formula, space group, system, theory, remark, result
In-Ga-O in the amorphous phase (In:Ga at. ratio 1:2), -, "In atom (with a share of the trapped electrons; neighbours O at 2.14, 2.18, 2.25 and 2.31 Å; nearest metal Ga at 2.71 Å; 1.82 Å from the defect) at an O vacancy (charge 0; the missing O was bonded to 1 In and 2 Ga; nearest metals Ga at 1.7 Å, In at 1.8 Å, Ga at 2.4 Å, Ga at 3.4 Å and Ga at 3.4 Å)", r2SCAN ΔSCF, not checked against measurements; a learned potential made the glass; it may ionize in a larger cell, In 3d core-level binding energy shift relative to the In average in the defect-free film -1.12 eV
short-circuited TiN(111)/ZrO₂(001)/TiN(111) capacitor with a polar Pca2_1 film and Ti-terminated electrodes, -, "8 cation planes thick, rock-salt TiN strained to fit the film, abrupt single-domain model, polarization counted from cubic fluorite, with 1/2 O added and 1/2 H added for each outermost cation at its top interface, polarized away from the top interface", LDA on r2SCAN+rVV10 geometries, not checked against measurements; includes any change in the interface's reconstruction, "interface hydroxylation energy vs. O₂ and H₂ at 0 K, without corrections -6.18 eV per OH added"
zinc-blende Ge₀.₅Si₀.₅, #216, "substitutional cadmium impurity at the silicon site, modeled as ordered, charge state q = -2, no phonon scattering by electrons or holes", HSE06 (partly with r2SCAN force constants) + T-matrix and Boltzmann transport, "the same calculation in r2SCAN missed its lab check on dopants that give free carriers; the real, disordered material conducts heat much less well", "lattice thermal conductivity κL (300 K, 1e17 defects/cm³) 131 W/m·K; lattice thermal conductivity (LTC) with 1 × 10^18 defects/cm^3 at T = 300 K 119 W/m·K; phonon contribution to the thermal conductivity at 300 K with 1 × 10¹⁹ defects per cm³ 87.2 W/m·K; kph (300 K, defect conc. 1e20 cm⁻³) 42.7 W/m·K; phonon heat conductivity for 1 × 10²¹ defects per cubic centimeter at 300 K 15.9 W/m·K"
a-InGaZnO (In:Ga:Zn = 3:1:1), -, "In atom (bonded to 6 O at 2.07 to 2.53 Å), quenched structure 6, no defects", LAK on r2SCAN geometries, "such values missed their lab check, which had only other elements; a learned potential made the glass", ¹¹⁵In quadrupolar coupling constant C_Q -237 MHz
an intermediate of the gas-phase ligand exchange Pt(CH2CHCH2)2 + BH3 → PtH(CH2CHCH2) + BH2CH2CHCH2, -, "singlet, with both the old and the new bonds", PW6B95-D3(BJ)//ωB97X-D3(BJ), not checked against measurements, ΔH_298 with respect to the isolated reactants -110.0 kJ/mol
AlSc, #221, "tungsten diffusion via vacancies, at an Al lattice site with a paired Al vacancy, rich limits bounded by the pure elements or by spontaneously forming vacancies, no competing compounds included", RPBE on r2SCAN geometries, "the same calculation in r2SCAN missed its lab check; the whole cell distorts, so it may depend on the cell's size; an upper bound; diffusion in real samples may be far faster", "activation energy of diffusion with equilibrium vacancies, Sc-rich 3.13 eV; activation energy of diffusion with equilibrium vacancies, Al-rich 4.00 eV"
wurtzite AlN, -, "pair made of a substitutional zinc impurity at the aluminum site and a substitutional yttrium impurity at the aluminum site, charge 0, spin 1/2, about Cs symmetry, nucleus: N with 3 Al at 1.85 to 1.87 Å and 1 Zn at 1.97 Å, 3.08 Å from the atom with the most spin, mean of 2 alike", PBEsol on HSE06 geometries, -, isotropic part of the nitrogen-14 hyperfine tensor 2.61 MHz; ¹⁴N anisotropic hyperfine constant b (A∥ = a + 2b) 4.33 MHz; ¹⁴N NQCC 1.12 MHz; spin density integrated over the atom's Voronoi cell 0.086 electrons
N replacing O near the interface of an amorphous Al₂O₃ layer on amorphous InGaZnO₄, -, "distance to interface 2 = 6.6 Å, in a-InGaZnO₄, nearest neighbors 2 × Ga, 1 × In, 1 × Zn", HISS, one site in one model; includes a wider rearrangement of the stack; not converged with the cell's size; an unsure charge correction; the same calculation in HSE06 missed its lab check, "effective electron correlation energy, U_eff, of the defect in charge state +4 0.35 eV"
Al(CH₃)₃ adsorbed on Rh(211) with an Al precoverage of 5.6 nm⁻², -, 1.07 nm² surface supercell, rev-vdW-DF2, a pose with a barely broken bond is lower; an adsorbed state may be short-lived; it may split as it lands, net charge of the adsorbed species by Bader analysis 0.50 e; adsorption-induced work function change -0.39 eV; harmonic ν_max of the adsorbate 3009 cm-1
alpha-MoTe₂, -, "cobalt in an interstitial position, Δμi = 0 for all elements, relative to the elemental phases", r2SCAN+rVV10 with HSE06 band edges, a lower state may be missing; not checked against measurements, formation energy (EF = Eg/2) 1.43 eV; defect charge state q (EF at midgap) 0.00 e
"Ru(0001), with a quarter layer of O in hcp hollows (2×2)", -, "band of the antisymmetric Ti-O stretch of O bonded to three Ru and Ti (mixed with the Ru-O stretch of O bonded to three Ru and Ti; symmetric Ti-N stretch of N bonded to two C and Ti; one mode per cell) at the reacting site after the step Ti(NMe2)4 → Ti(NMe2)3* + NMe2*, 1.0 nm² cell", r2SCAN+rVV10, such values missed their lab check in r2SCAN+rVV10; the product may have lower forms, harmonic frequency 568 cm-1; ν̃_harm with H replaced by ²H 562 cm-1
β-Ga₂O₃, #12, "pair made of a substitutional zinc impurity at the gallium site and a substitutional chlorine impurity at the oxygen site, charge +1, spin 1/2, on the Ga site with 4 O at a mean 1.84 Å and the O site with 3 Ga at a mean 1.91 Å, about C1 symmetry, nucleus: Ga with 4 O at 1.82 to 1.88 Å, 3.12 Å from the atom with the most spin", PBEsol on HSE06 geometries, -, ⁶⁹Ga nuclear quadrupole coupling eQV_zz/h 20.5 MHz; spin density integrated over the atom's Voronoi cell -0.002 electrons
hydrogen interstitial (H_i) in amorphous SnO₂, -, -, hybrid DFT (HSE06), a learned potential made the glass; not checked against measurements; only 6 of 18 sites gave a value; in r2SCAN it would probably ionise first at some sites, "lowest single-hop barrier, standard deviation over sites (q = -1, H moves among the metals) 0.73 eV"
β-Si₃N₄(0001) with 6.0 NH₂/nm² and 6.0 NH/nm², -, "band of the symmetric N-H stretch of weakly hydrogen-bonded NH2 bonded to Si (one mode per cell) at the reacting site after the step N-H* + Hf(NEtMe)4 → N-Hf(NEtMe)3* + HNEtMe, 1.5 nm² supercell", rev-vdW-DF2, such values missed their lab check in r2SCAN+rVV10; the product may have lower forms, harmonic frequency 3394 cm-1
gaseous Ru(CO)4(NMe3), -, name: tetracarbonyl(trimethylamine)ruthenium, G0W0@ωB97X-D3(BJ)//ωB97X-D3(BJ), not checked against measurements, "electron binding energy of occupied level 1, numbered downward from the highest with degenerate levels taken together 7.6 eV; electron binding energy of occupied level 2, numbered downward from the highest with degenerate levels taken together 9.3 eV; electron binding energy of occupied level 3, numbered downward from the highest with degenerate levels taken together 11.2 eV; electron binding energy of occupied level 4, numbered downward from the highest with degenerate levels taken together 13.8 eV; electron binding energy of occupied level 5, numbered downward from the highest with degenerate levels taken together 14.2 eV; electron binding energy of occupied level 6, numbered downward from the highest with degenerate levels taken together 14.7 eV"
"fluorinated bixbyite In2O3(111), with 3.4 F per nm²", -, "ligand transfer F* + Hacac → acac* + HF, which hands acac to a top In atom (originally bonded to 3 O and 3 F), 1.78 nm² cell", rev-vdW-DF2//r2SCAN+rVV10, not checked against measurements, E(most strongly bound state found) − E(separated reactants) -1.08 eV